formula; symmetry; case; functional; remark; result
HfZr₃Nb; -; (010) film, about 14 Å thick, orientation given in the ordered crystal's axes, with titanium in place of the outermost zirconium; HSE03; -; vacuum work function 3.93 eV
Cd5S2Se3; C2; (100) surface, 18.9 Å film; DFT-HSE06; -; ionization energy 6.34 eV
orthorhombic PdPb₄; Ccce; -; EAM (force field); -; cell volume per atom 28.9 Å³ per atom
tetragonal ordered In₀.₆Ga₀.₄As₀.₄Sb₀.₆; I4̄m2; (1 0 0) facet, d_slab = 4.4 Å; HISS; -; electron affinity χ 4.01 eV
monoclinic AgAlSSe; Cc; -; rMS-RPBEl; -; calculated energy gap 1.88 eV
monoclinic Al₃BAsP₃; Cm; -; DFT-HSE06; -; calculated energy gap 1.81 eV
MoVS3Se; Pmm2; neutral S-on-Se antisite, 24-atom cell; r²SCAN+D3(BJ); -; "average outward movement of the atoms coordinating the defect site -0.073 angstrom; largest displacement magnitude among host-lattice atoms 0.080 angstrom"
tetragonal Sc₅Bi₄Te; I4/m; (1 0 0) facet, d_slab = 9.3 Å; HISS; doubtful: it includes the strain energy of another functional's geometry; E_surf 0.70 J/m²
tetragonal Ni₂AgCuIn₈; P422; (1 1 0) facet, d_slab = 9.3 Å; DFT-PBEsol; doubtful; DOS within ~0.2 eV of E_F 0.537 states/eV per atom
orthorhombic Y₂AgSe; Cmcm; (0 0 1) facet, d_slab = 4.1 Å; BLYP; -; DOS within ~0.2 eV of E_F 0.930 states/eV per atom
HfNiGe; Pnma; (010) surface, 9.6 Å film; r²SCAN+rVV10; -; vacuum work function 4.47 eV
trigonal ordered CdS₀.₂₅Se₀.₇₅; P3m1; Ga substituting for Cd (site 3 of 8), 1 out of 24; DFT-r2SCAN; -; ΔE_sub 1.07 eV
Sc6AlSn; P4/mmm; -; r²SCAN+SOC; -; DOS within ~0.4 eV of E_F 1.431 states/eV per atom
tetragonal LiVN₂; I4̄2d; -; DD-RSH-CAM; -; "calculated largest energy gap near the Fermi level 2.458 eV; calculated energy of the lowest unoccupied state relative to the highest occupied state 2.458 eV"
cubic Fr₂ScInCl₆; Fm3̄m; -; DFT-HSE06; -; calculated minimum direct energy gap 3.945 eV
La8SiGe7; Cm; -; PET-MAD-S 1.6 (machine-learned potential); -; "polycrystalline shear wave velocity 1.877 km/s; Debye temperature derived from elastic moduli 209.8 K"
tetragonal AgIn₄; I4/mmm; -; DFT-HSE06; doubtful; DOS within ~0.2 eV of E_F 0.317 states/eV per atom
Chevrel phase CaMo₆S₈; -; Cl substituting for S (next to 1 Ca and 3 Mo), 1 out of 16; GFN1-xTB (tight binding); -; DOS within ~0.4 eV of E_F 0.631 states/eV per atom
Mg2Ir5B2As; P4/mbm; neutral As-on-Mg antisite, 40-atom cell; DFT-PBEsol; -; DOS within ~0.4 eV of E_F 0.287 states/eV per atom
monoclinic Ti₆Ni₂N; C2/m; (1 1 0) facet, d_slab = 11.4 Å; DFT-PBEsol; -; DOS within ~0.2 eV of E_F 0.976 states/eV per atom
cubic ScPt₂In; Fm3̄m; (1 1 0) facet, d_slab = 11.5 Å; DFT (LDA); -; vacuum work function 4.44 eV
monoclinic Mo₃Se₃STe₂; Cm; -; rVV10; doubtful; electron effective mass 0.70 m0
trigonal TiMo₃Si₂C₆; P3m1; B substituting for C (site 5 of 6), 1 out of 24; GAM; doubtful: it includes the strain energy of another functional's geometry; ΔE_sub 0.40 eV
monoclinic CaNbSi₂O₇; C2; neutral O vacancy (site 1 of 4), pure-element reservoirs, 33-atom supercell; DFT-r2SCAN; -; E_f 6.00 eV